| compound | space group | case | functional | remark | result |
|---|---|---|---|---|---|
| Cd1 Cl4 O1 Tl4 | I4/mmm | neutral hydrogen in an interstitial position (H_{i}), 30-atom cell, from the pure elements | WC | doubtful: it includes the strain energy of another functional's geometry | ΔEf 0.60 eV |
| CuAu-ordered In0.5Ga0.5P | - | substitutional silicon on the indium site (Si_{In}), 1 in 8 | DFT (PBEsol) | - | a 3.972 angstrom; unit-cell edge length c 5.657 angstrom; ⟨dNN⟩ (dopant site, 4-fold coordination) 2.293 angstrom; volume change per atom -1.434 % |